DFT results

We ran DFT (r2SCAN) on the 155Gd nuclear gamma resonance (NGR) spectrum of Gd5Si4 (Pnma) and found that its mean isomer shift against a source in SmPd3 is 0.42 mm/s. When the 155Gd nuclear gamma resonance (NGR) spectrum of Gd3Sn7 (Cmmm) is calculated with DFT (r2SCAN), the mean isomer shift against a source in SmPd3 is 0.60 mm/s. We ran DFT (r2SCAN) on the 155Gd nuclear gamma resonance (NGR) spectrum of Gd2CoSn4 (Amm2) and found that its mean isomer shift against a source in SmPd3 is 0.65 mm/s. We ran DFT (r2SCAN) on the 155Gd Mössbauer spectrum of Gd3Co11B4 (P6/mmm) and found that its mean isomer shift against a source in SmPd3 is 0.21 mm/s. When the 155Gd nuclear gamma resonance (NGR) spectrum of Gd5Y3O12 (I2_12_12_1) is calculated with DFT (r2SCAN), the mean isomer shift against a source in SmPd3 is 0.49 mm/s. We ran DFT (r2SCAN) on the 155Gd nuclear gamma resonance (NGR) spectrum of Gd4C2Cl3 (Pnma) and found that its mean isomer shift against a source in SmPd3 is 0.42 mm/s. We ran DFT (r2SCAN) on the 155Gd nuclear gamma resonance (NGR) spectrum of Gd3SbO3 (C2/m) and found that its mean isomer shift against a source in SmPd3 is 0.52 mm/s. We ran DFT (r2SCAN) on the 155Gd nuclear gamma resonance (NGR) spectrum of Gd4CoCd (F-43m) and found that its mean isomer shift against a source in SmPd3 is 0.09 mm/s. We ran DFT (r2SCAN) on the 155Gd nuclear gamma resonance (NGR) spectrum of KBaGdMo3O12 (C2) and found that its mean isomer shift against a source in SmPd3 is 0.59 mm/s. We ran DFT (r2SCAN) on the 155Gd nuclear gamma resonance (NGR) spectrum of Gd4Si3S12 (R3c) and found that its mean isomer shift against a source in SmPd3 is 0.60 mm/s. When the 155Gd Mössbauer spectrum of Gd3IO8 (Cmcm) is calculated with DFT (r2SCAN), the mean isomer shift against a source in SmPd3 is 0.56 mm/s. When the 155Gd nuclear gamma resonance (NGR) spectrum of Gd3Y5O12 (P1) is calculated with DFT (r2SCAN), the mean isomer shift against a source in SmPd3 is 0.48 mm/s.